crystal; space group; method; long-wavelength birefringence in the independent-particle approximation; long-wavelength refractive index (IPA)
Ruddlesden–Popper Zr2Ba3O7; -; r2SCAN with independent particles and HSE06's gap, at long wavelengths; 0.030; 2.00
Mo2Sb3BO12; C2/c; r2SCAN with independent particles and HSE06's gap, at long wavelengths; 0.169; 2.28
KGa5Sn8O16; I-4; r2SCAN with independent particles and HSE06's gap, at long wavelengths; 0.011; 1.89
tetragonal ZrOS; -; r2SCAN with independent particles and r2SCAN's gap, at long wavelengths; 0.054; 3.05
PbCaCs2H6; P4/mmm; r2SCAN with independent particles and r2SCAN's gap, at long wavelengths; 1.642; 3.34
Hg3Zn2P2O8; P2_1/c; r2SCAN+rVV10 with independent particles and HSE06's gap, at long wavelengths; 0.525; 2.08
ZnCd2Te3; Cc; r2SCAN+rVV10 with independent particles and r2SCAN+rVV10's gap, at long wavelengths; 0.011; 2.81
Sr2Sb2O2S3; C2/c; r2SCAN+rVV10 with independent particles and HSE06's gap, at long wavelengths; 0.760; 2.67
BaNa4AsP; R3m; r2SCAN+rVV10 with independent particles and HSE06's gap, at long wavelengths; 0.116; 2.72
InSnBr3; Cmcm; r2SCAN+rVV10 with independent particles and HSE06's gap, at long wavelengths; 0.101; 2.46
LiMoO2(AsO4); Pna21; r2SCAN with independent particles and HSE06's gap, at long wavelengths; 0.120; 1.87
NbK4Se4F; P-43m; r2SCAN with independent particles and HSE06's gap, at long wavelengths; 0.000; 2.01
PtTl2Cl6; Fm-3m; r2SCAN+rVV10 with independent particles and r2SCAN+rVV10's gap, at long wavelengths; 0.000; 2.28
Sn4Hg6K3F23; C2/m; r2SCAN with independent particles and HSE06's gap, at long wavelengths; 0.390; 1.76
CuK2As; Cmcm; r2SCAN+rVV10 with independent particles and HSE06's gap, at long wavelengths; 0.387; 2.47
Ti12Hg7Sr5O36; Immm; r2SCAN with independent particles and HSE06's gap, at long wavelengths; 0.038; 2.45